First-principles data

formula, symmetry, case, functional, remark, result
Al6CuNi5, Immm, -, SevenNet-0 (machine-learned potential), -, polycrystalline shear wave velocity 3.051 km s⁻¹; Debye temperature from elastic constants 419.8 K
Co2Cu2Al, "I4/mmm, tetragonal", -, MS0, -, magnetic moment per atom 0.56 μ_B/atom
Ti3C, "Cmcm, orthorhombic", -, optB86b-vdW, doubtful: it includes the strain energy of another functional's geometry, enthalpy of formation -0.41 eV atom⁻¹
Al4N3P, "P-43m, cubic", "+2.25% biaxial strain in the (001) plane, other dimensions held", GGA-PBEsol, -, strain energy 12.88 meV atom⁻¹; avg. in-plane stress (+ = tension) 7.102 GPa
HfPtTi2S8, P3m1, -, r²SCAN+rVV10, -, calculated band-gap energy 0.38 eV
Li2ClBr, P-4m2, at 0.5 GPa, r²SCAN, -, change in cell volume -2.012 %
Mg3Y2Sc, "P4/mmm, tetragonal", -, LDA, -, DOS within ~0.2 eV of E_F 1.278 states/eV per atom
MnAl5, "P-62m, hexagonal", +1.5% biaxial strain in the (0001) plane, GGA-PBEsol, -, calculated band-gap energy 0.00 eV
InGa3S2Te4, P1, -, r²SCAN, -, density 4.881 g/cm3; nearest-neighbor distance averaged over all atoms 2.419 angstrom; lattice parameter a 7.089 angstrom; unit cell dimension b 7.110 angstrom; c 8.044 angstrom; average distance between each In atom and its closest neighbour 2.423 angstrom
PbNb2O6, C2/m, "+3% biaxial strain in the (001) plane, other dimensions held", GGA-PBEsol, without LO-TO splitting, highest Γ-point phonon frequency 807 cm⁻¹
GaAl3N3P, Amm2, at 10 GPa, GGA-PBEsol, -, average volume per atom 12.0 Å^3/atom
In4AlPAs4, "R3m, rhombohedral", "-3% uniaxial strain along [11-20], other dimensions held", r²SCAN, without LO-TO splitting, highest Γ-point phonon frequency 371 cm⁻¹
ordered Mg0.2Cd0.8Se, "I-4m2, tetragonal", -, optB86b-vdW, -, electron effective mass 0.08 m_0
FeCo4Mn, "P6/mmm, hexagonal", -1.2% uniaxial strain along [0001], SevenNet-0 (machine-learned potential), -, average volume per atom 11.0 Å^3/atom
hexagonal magnesium diboride, -, +3% uniaxial strain along [11-20], GGA-PBEsol, -, "DOS within ~0.2 eV of E_F 0.238 states/eV per atom; average electron speed at the Fermi level 8.366 10⁵ m/s; strain energy 10.93 meV atom⁻¹; uniaxial stress (+ tensile, − compressive) 11.90 GPa"
dizirconium carbide, "P-31m, trigonal", -, r²SCAN+SOC, -, DOS within ~0.2 eV of E_F 0.950 states/eV per atom
Ba4Te3Se, Pm-3m, -, r²SCAN+D3(BJ), -, ε(0) 13.3
Ni8Sn, "I4/mmm, tetragonal", "+3% biaxial strain in the (001) plane, other dimensions held", HSE03, doubtful: it relaxed to a cell whose proportions differ from the given one's by over 8%, DOS within ~0.2 eV of E_F 0.464 states/eV per atom; near-E_F spin polarization -46.98 %; largest atomic spin magnetic moment 0.834 μB; strain energy 22.82 meV atom⁻¹; avg. in-plane stress (+ = tension) 8.887 GPa
calcium pyrovanadate, "P-1, triclinic", +2% biaxial strain in the (001) plane, r²SCAN, -, average volume per atom 13.5 Å^3/atom
In4Sn, "C2/m, monoclinic", "+1.5% biaxial strain in the (001) plane, other dimensions held", GGA-PBEsol, -, DOS within ~0.2 eV of E_F 0.451 states/eV per atom; strain energy 3.807 meV atom⁻¹; avg. in-plane stress (+ = tension) 1.515 GPa
Zr2SnS2Se4, "P3m1, trigonal", "+2.4% uniaxial strain along [11-20], other dimensions held", r²SCAN+D3(BJ), -, calculated minimum vertical band gap 1.092 eV
ordered InP0.75Sb0.25, "Pmm2, orthorhombic", -, PET-OMat-S (machine-learned potential), -, enthalpy of formation -0.17 eV atom⁻¹
SnSeTe, "C2/m, monoclinic", on the lattice of PtSeTe, PET-OMat-S (machine-learned potential), without LO-TO splitting, highest Γ-point phonon frequency 201 cm⁻¹
SrMgMnPt2, "I-4m2, tetragonal", -, r²SCAN+rVV10, not the ground state, DOS within ~0.2 eV of E_F 0.358 states/eV per atom; near-E_F spin polarization -22.02 %; largest atomic spin magnetic moment 4.131 μB
CsRbCa2P2, "P4mm, tetragonal", -, GGA-PBEsol, -, electron effective mass 0.27 m_0
Ba4PTe2I, "I4/mmm, tetragonal", -, TPSS, doubtful: it includes the strain energy of another functional's geometry, enthalpy of formation -1.70 eV atom⁻¹
ZrOsGa, "P-62m, hexagonal", -, SevenNet-l3i5 (machine-learned potential), -, average volume per atom 16.7 Å^3/atom
Cu2AlGa3O8, R-3m, -, GGA-PBEsol, -, DOS within ~0.4 eV of E_F 0.481 states/eV per atom; near-E_F spin polarization -69.02 %; shear modulus (VRH average) 50.52 GPa; E_Hill 139.0 GPa; maximum zone-centre vibrational frequency of the computational cell 668.2 cm⁻¹; largest atomic spin magnetic moment 0.618 μB
NaMgBN2, "I-4m2, tetragonal", "-2.25% uniaxial strain along [001], other dimensions held", r²SCAN, -, nearest-neighbor distance averaged over all atoms 1.682 angstrom; shortest B–neighbor distance in the first coordination shell 1.336 angstrom; longest B bond length in the first coordination shell 1.336 angstrom
ordered Pd2Ge0.5Si0.5, "P4/mmm, tetragonal", -, r²SCAN-L, -, DOS within ~0.2 eV of E_F 0.346 states/eV per atom
Co2ZrGe2, "I4/mmm, tetragonal", -, HSE03, -, DOS within ~0.2 eV of E_F 0.357 states/eV per atom; shear modulus (VRH average) 100.8 GPa; E_Hill 254.9 GPa; single-crystal elastic constant C11 294.6 GPa; single-crystal elastic constant C12 123.8 GPa; single-crystal elastic constant C13 119.0 GPa
Ta2W2Mo, "I4mm, tetragonal", -, HISS+SOC, -, average volume per atom 16.5 Å^3/atom